[r²SCAN+rVV10] α-cristobalite SiO2(101) with 4.9 F per nm², etch step (*O)2SiF2 + CF3(g) → (*O)SiF2(CF3) + *O• (CF3• breaking the Si-O back bond, from the Si side; once the site has reacted with 1 HF), 1.63 nm² cell (remark: this method missed its lab check on barriers; a lower path may exist; semilocal DFT tends to lower or remove radicals' barriers): activation barrier (from the adsorbed state) = 2.64 eV, transition-state energy (relative to the separated reactants) = 2.44 eV, reverse barrier = 0.25 eV, overall barrier (largest rise from any state to a later one) = 2.64 eV